Simulation summary

At the rev-vdW-DF2 level, CdZnS$_2$ in P$\bar{6}$m2, No. 187 shows a ρ$_{calc}$ of 3.886 g/cm^3, a mean distance to the closest neighbouring atom of 2.367 angstrom, an a-axis lattice constant of 4.038 angstrom, a unit-cell parameter c of 14.64 angstrom and an avg. NN distance at the Cd site (3 neighbors) of 2.402 angstrom. According to r²SCAN, In$_2$GaAlN$_4$ in Fmm2, No. 42 has a ρ$_{calc}$ of 6.059 g/cm^3 and a mean distance to the closest neighbouring atom of 1.979 angstrom. According to PBEsol, Sc2InPAs2 in P-6m2 has a ρ$_{calc}$ of 4.062 g/cm^3, a mean distance to the closest neighbouring atom of 2.561 angstrom, an a-axis lattice constant of 4.464 angstrom, a unit-cell parameter c of 9.131 angstrom and an avg. NN distance at the In site (3 neighbors) of 2.577 angstrom. At the PBE level, Hg4Zn4S7Se in P3m1 shows a ρ$_{calc}$ of 5.953 g/cm^3, a mean distance to the closest neighbouring atom of 2.452 angstrom, an a-axis lattice constant of 4.049 angstrom, a unit-cell parameter c of 26.86 angstrom and an avg. NN distance at the Hg site (4 neighbors) of 2.558 angstrom. Experiment gives BaCO3 (Pnma) a density of 4.3 g/cm³ (synthetic). At the LDA level, BaCO3 in R32 shows a ρ$_{calc}$ of 4.054 g/cm^3, a mean distance to the closest neighbouring atom of 1.556 angstrom, an a-axis lattice constant of 5.299 angstrom, a unit-cell parameter c of 9.970 angstrom and a minimum Ba–neighbor distance d$_{min}$ of 2.639 angstrom. In the lab, MgS (F-43m) shows a = 5.62 Å (zincblende). In the lab, MgS (Fm-3m) shows a density of 2.7 g/cm³. At the r²SCAN level, MgS in F$\bar{4}$3m, No. 216 shows a ρ$_{calc}$ of 2.062 g/cm^3, a mean distance to the closest neighbouring atom of 2.452 angstrom, an a-axis lattice constant of 5.663 angstrom and an avg. NN distance at the Mg site (4 neighbors) of 2.452 angstrom. According to rVV10, WTaTe$_4$ in P$\bar{3}$m1, No. 164 has a ρ$_{calc}$ of 8.824 g/cm^3, a mean distance to the closest neighbouring atom of 2.802 angstrom, an a-axis lattice constant of 3.664 angstrom, a unit-cell parameter c of 28.34 angstrom and an avg. NN distance at the Te site (3 neighbors) of 2.802 angstrom. At the PBEsol level, LiNbCl$_6$ in R$\bar{3}$, No. 148 shows a ρ$_{calc}$ of 2.786 g/cm^3, a mean distance to the closest neighbouring atom of 2.380 angstrom, an a-axis lattice constant of 6.201 angstrom, a unit-cell parameter c of 16.78 angstrom and an avg. NN distance at the Cl site (2 neighbors) of 2.456 angstrom. Experiment gives PbBr2 (Pnma) a density of 6.676 g/cm³ (273 K). According to rVV10, PbBr$_2$ in R$\bar{3}$m, No. 166 has a ρ$_{calc}$ of 5.691 g/cm^3, a mean distance to the closest neighbouring atom of 3.083 angstrom, an a-axis lattice constant of 4.472 angstrom, a unit-cell parameter c of 18.55 angstrom and an avg. NN distance at the Br site (3 neighbors) of 3.083 angstrom. At the PBE level, PbNbAsO6 in P312 shows a ρ$_{calc}$ of 6.138 g/cm^3, a mean distance to the closest neighbouring atom of 1.970 angstrom, an a-axis lattice constant of 5.212 angstrom, a unit-cell parameter c of 5.416 angstrom and an avg. NN distance at the Nb site (6 neighbors) of 2.003 angstrom. According to PBEsol, Sr2HfSnO6 in I4/m has a ρ$_{calc}$ of 7.051 g/cm^3, a mean distance to the closest neighbouring atom of 2.164 angstrom, an a-axis lattice constant of 5.703 angstrom and a unit-cell parameter c of 8.232 angstrom. At the PBE level, Y2Tl5In in I4/mmm shows a ρ$_{calc}$ of 10.11 g/cm^3, a mean distance to the closest neighbouring atom of 3.364 angstrom, an a-axis lattice constant of 6.745 angstrom, a unit-cell parameter c of 9.489 angstrom and an avg. NN distance at the Tl site (12 neighbors) of 3.367 angstrom.